r²SCAN run on TaSe2F [Imma, orthorhombic] finished: average volume per atom = 25.7 Å^3/atom